DFT results

orthorhombic CaAg<sub>2</sub>GeS<sub>4</sub> in I222
functional: AM05
volume: 21.4 Å³ per atom